formula	system	method	remark	pseudocubic short-axis length [angstrom]	bpc (apc ≤ bpc ≤ cpc) [angstrom]	longest edge of the pseudocubic cell [angstrom]
Y,Ce-codoped m-HfO₂ (P21/c), 6.25% Y and 3.12% Ce per cation site, compensating V_O on 1.56% of O sites	stress-free, Hf₂₉Y₂CeO₆₃ SQS supercell, one configuration	r²SCAN	-	5.144	5.204	5.312
monoclinic (P21/c) HfO2	clamped to the polar phase's (011) plane at 0% biaxial strain, in its own lowest orientation	DFT-LDA	not checked against measurements	5.040	5.182	5.330
Ti-doped antipolar orthorhombic Pbca Hf₀.₅Zr₀.₅O₂ with 6.25% of the cation sites occupied by Ti	in-plane lattice fixed to the polar phase's (001) plane at -3% biaxial strain, most stable orientation of this phase, one Hf₁₅Zr₁₅Ti₂O₆₄ special quasirandom structure	r²SCAN+rVV10	not checked against measurements	4.868	5.086	5.262
Ge-doped antipolar orthorhombic Pbca Hf₀.₅Zr₀.₅O₂ with 25% of the cation sites occupied by Ge	stress-free, Hf₁₂Zr₁₂Ge₈O₆₄ SQS supercell, one configuration	r²SCAN	not checked against measurements	4.988	5.068	5.189
tetragonal (P42/nmc) phase of Hf₀.₅Zr₀.₅O₂ doped with Mg on 3.12% of cation sites, with 1.56% of the O sites vacant for charge compensation	in-plane lattice fixed to the polar phase's (001) plane at -3% biaxial strain, most stable orientation of this phase, one Zr₁₆Hf₁₅MgO₆₃ special quasirandom structure	GGA-PBEsol	not checked against measurements	4.882	5.077	5.204
orthorhombic antipolar HfO₂ (space group No. 61, Pbca) containing gallium on 12.5% and niobium on 12.5% of its cation sites	stress-free, Hf₂₄Ga₄Nb₄O₆₄ SQS supercell, one configuration	GGA-PBEsol	not checked against measurements	4.945	5.011	5.171
orthorhombic antipolar ZrO₂ (space group No. 61, Pbca) containing aluminum on 12.5% and tantalum on 12.5% of its cation sites	stress-free, Zr₂₄Al₄Ta₄O₆₄ SQS supercell, one configuration	r²SCAN	not checked against measurements	4.973	5.054	5.209
tetragonal (P42/nmc) phase of HfO₂ doped with Cr on 6.25% of cation sites, with 1.56% of the O sites vacant for charge compensation	stress-free, Hf₃₀Cr₂O₆₃ SQS supercell, one configuration	r²SCAN+rVV10	not checked against measurements; the tetragonal cell is distorted, and is tetragonal only on average	5.049	5.064	5.206
ZrO₂, tetragonal, S.G. P42/nmc, 6.25% of cation sites occupied by Te	stress-free, Zr₃₀Te₂O₆₄ SQS supercell, one configuration	HSE	not checked against measurements; the tetragonal cell is distorted, and is tetragonal only on average	5.107	5.119	5.256
tetragonal (P42/nmc) phase of Hf₀.₅Zr₀.₅O₂ doped with Dy on 12.5% of cation sites, with 3.12% of the O sites vacant for charge compensation	stress-free, Hf₁₄Zr₁₄Dy₄O₆₂ SQS supercell, one configuration	r²SCAN+rVV10	not checked against measurements; the tetragonal cell is distorted, and is tetragonal only on average; nearer to cubic than to tetragonal	5.118	5.127	5.132
Al,Si-codoped m-Hf₀.₅Zr₀.₅O₂ (P21/c), 6.25% Al and 3.12% Si per cation site, compensating V_O on 1.56% of O sites	stress-free, Zr₁₅Hf₁₄Al₂SiO₆₃ SQS supercell, one configuration	GGA-PBEsol	not checked against measurements	5.104	5.135	5.301
Ce-doped monoclinic Hf₀.₅Zr₀.₅O₂ (P21/c) with 6.25% of cation sites substituted	in-plane lattice fixed to the polar phase's (001) plane at -3% biaxial strain, most stable orientation of this phase, one Hf₁₅Zr₁₅Ce₂O₆₄ special quasirandom structure	DFT-LDA	not checked against measurements	4.874	5.058	5.380
tetragonal (P42/nmc) ZrO2	clamped to the polar phase's (111) plane at +2% biaxial strain, in its own lowest orientation	GGA-PBEsol	not checked against measurements	5.103	5.103	5.227
Mn-doped monoclinic ZrO₂ (P21/c) with Mn on 9.38% of cation sites and charge-compensating vacancies on 4.69% of O sites	stress-free, Zr₂₉Mn₃O₆₁ SQS supercell, one configuration	DFT-LDA	not checked against measurements	5.106	5.138	5.257
Pbca-phase HfO₂:Mo (Mo on 12.5% of cation sites) with compensating cation vacancies on 6.25% of cation sites	stress-free, Hf₂₆Mo₄O₆₄ SQS supercell, one configuration	DFT-LDA	not checked against measurements	4.904	4.990	5.159
Sr-doped monoclinic Hf₀.₅Zr₀.₅O₂ (P21/c) with Sr on 3.12% of cation sites and charge-compensating vacancies on 1.56% of O sites	in-plane lattice fixed to the polar phase's (001) plane at -1% biaxial strain, most stable orientation of this phase, one Zr₁₆Hf₁₅SrO₆₃ special quasirandom structure	r²SCAN+rVV10	not checked against measurements	4.996	5.209	5.317